We ran RPBE on hexagonal GaP (space group #186) (wurtzite phase, under uniaxial tensile stress in the [0001] direction) (remark: not checked against measurements) and found that its nominal tensile strain at the stress maximum is 13.8 %.

We ran HSE06 on an O atom (bonded to 1 Si at 1.60 Å and 1 Al at 1.74 Å with an angle of 134°; 2.5 Å from the defect's centre; 1.2 Å into the amorphous SiO2 from the interface) at an O vacancy with added H (charge +1; 1.1 Å into the amorphous Al2O3 from the interface) in a stack of bilayer of a-Al₂O₃ on top of a-SiO₂ (remark: one small model of the interface) and found that its ground-state O partial charge from intrinsic atomic orbitals is -0.95 e.

We ran r2SCAN+rVV10//rev-vdW-DF2 on the reaction Rh(hfac)(CO)2* → Rh(CF3C(O)CC(CF3)O)(CO)2* + H* on Rh(211) precovered with 5.6 O per nm² (1.78 nm² cell, hfac: hexafluoroacetylacetonate) (remark: the same calculation in rev-vdW-DF2 missed its lab check on clean surfaces' barriers; the slab's lower magnetic state isn't used; it binds differently on the clean surface) and found that its coverage-induced shift of the transition-state energy from its clean-surface value, both relative to the gas phase is 2.07 eV.

When P21/c-phase Hf₀.₅Zr₀.₅O₂ with 6.25% of the cation sites taken by Al and 3.12% of the anion sites taken by H (σ = 0, single SQS configuration, Hf₁₅Zr₁₅Al₂O₆₂H₂) is calculated with r2SCAN (remark: not checked against measurements), the energy relative to the polar orthorhombic Pca2_1 phase is -45.3 meV per formula unit.